DFT results

## hafnium platinum sulfide (HfPt3S8) (space group #12)
r2SCAN results
remark: doubtful: differences from other cells or methods may come from unequal k-meshes, smearings or other settings
electron effective mass: 0.40 m0

## YSnSbO6 (space group #162)
mBJ results
electron effective mass: 0.71 m0

## GeI2 (space group #186), 2D sheet, 4L
rVV10 results
electron effective mass: 0.22 m0

## SrBiSe2F (space group #129)
vdW-DF-C09 results
electron effective mass: 0.13 m0

## Ag2CdSiS3Te (space group #8)
r2SCAN+SOC results
electron effective mass: 0.18 m0

## Cd3Al2GaAs3Se3 (space group #8)
PBEsol results
electron effective mass: 0.06 m0

## MgHgTe2 (space group P3m1)
SCAN results
remark: doubtful: the gap is so narrow that the bands may be inverted
electron effective mass: 0.04 m0

## Ga2NbPO8 (space group #81)
PBEsol results
remark: doubtful
electron effective mass: 1.78 m0

## cesium silver niobium sulfide (Cs2AgNbS4) (space group #70)
PBEsol results
electron effective mass: 4.15 m0

## barium aluminum oxide (BaAl4O7) (space group #176)
HISS results
electron effective mass: 0.52 m0

## rubidium sodium arsenide (Rb2NaAs) (space group #194)
r2SCAN results
electron effective mass: 0.14 m0

## CsSbF4 (space group #5)
PBEsol results
electron effective mass: 1.45 m0

## NaAlSn2O6 (space group R3)
r2SCAN results
electron effective mass: 0.31 m0

## LiMnCl3 (space group R-3)
PBEsol results
remark: doubtful
electron effective mass: 3.27 m0

## ordered RbAuSe0.5Te0.5 (space group #38)
r2SCAN results
electron effective mass: 0.50 m0

## AcBr2I (space group #63)
PBEsol results
electron effective mass: 0.56 m0

## magnesium actinium rhenium oxide (MgAcReO6) (space group #149)
PBEsol results
electron effective mass: 1.07 m0

## ordered In0.6Al0.4As0.2Sb0.8 (space group #5)
HSE06 results
electron effective mass: 0.06 m0

## tin sulfide (SnS2) (space group #166), 2D sheet, 2L
rVV10 results
electron effective mass: 0.39 m0

## strontium yttrium fluoride (SrY2F8) (space group #5)
PBEsol results
electron effective mass: 0.87 m0

## zirconium fluoride (ZrF4) (space group #68), 2D sheet, 1 monolayer
rVV10 results
electron effective mass: 2.65 m0

## BaCuO4 (space group P-1)
EV93 results
remark: doubtful
electron effective mass: 2.91 m0

## Y4N2S2Se (space group #12)
mBEEF results
electron effective mass: 1.11 m0

## RbCaBrI2 (space group P21/m)
r2SCAN results
electron effective mass: 0.76 m0

## BiInTeS2 (space group Pm)
SCAN+rVV10 results
electron effective mass: 0.27 m0

## ordered AuBr0.5I0.5 (space group #101), 2D sheet, 1 monolayer
HISS results
electron effective mass: 1.26 m0

## ordered Zn2S0.5Se0.5Po (space group #121)
r2SCAN results
electron effective mass: 0.06 m0

## ordered In0.25Ga0.75P0.75As0.25 (space group #6)
PBEsol results
electron effective mass: 0.09 m0

## AgTeI (space group C2/m)
PBEsol results
electron effective mass: 0.20 m0

## SrGe2I6 (space group C2/m)
r2SCAN+rVV10 results
electron effective mass: 0.47 m0

## ordered Cd0.2Zn0.8S0.6Te0.4 (space group #44)
HISS+SOC results
electron effective mass: 0.18 m0

## Sb6TeO12 (space group #148)
rev-vdW-DF2 results
remark: doubtful
electron effective mass: 2.11 m0